PET-OMat-S (machine-learned potential) gives chromium dibromide (C2/m) (remark: not the ground state; doubtful: it includes the strain energy of another functional's geometry) an E_form of -0.77 eV atom⁻¹. When CrBr2 (C2/m) is measured, the formation enthalpy is -1.044 eV/atom (monoclinic, 298 K). DFT (PBE) predicts that Se4SiSn (Fmm2) has an E_form of -0.30 eV atom⁻¹. PET-OMat-S (machine-learned potential) predicts that NiAgCu (P3m1) has an E_form of 0.17 eV atom⁻¹. DFT-LDA gives N5V4Zr (R-3m) (remark: doubtful: it includes the strain energy of another functional's geometry) an E_form of -1.49 eV atom⁻¹.